bare Ru(0001) versus methylated amorphous SiO2 (a model of SiOCH), with 2.8 Si-CH3 and 1.4 OH per nm², initial uptake of tricarbonyl(trimethylenemethane)ruthenium after the inhibitor 2,2,6,6-tetramethyl-3,5-heptanedione (enol) (100 Pa; a layer with a one-molecule gap in each cell wherever it stays), precursor at 10 Pa | transition-state theory on rev-vdW-DF2//r2SCAN+rVV10 (no better than guessing on published processes) (remark: this method missed its lab check on sticking probabilities; first steps on ideal surfaces, not a film's selectivity; one patch of a glass that a learned potential made; the limits are for a further step that takes 1 s or no time; the slab may have a lower form; this approach missed its lab check on selectivity; uptake on Ru(0001) is rough; uptake on SiOCH may be too low) | log10 uptake-rate ratio, Ru(0001) over SiOCH, at 250 °C (lower bound) 9.9 | log10 uptake-rate ratio, Ru(0001) over SiOCH, at 350 °C (lower bound) 9.0 | upper limit of the log10 uptake-rate ratio Ru(0001)/SiOCH at 250 °C 12.3 | upper limit of the log10 uptake-rate ratio Ru(0001)/SiOCH at 350 °C 13.1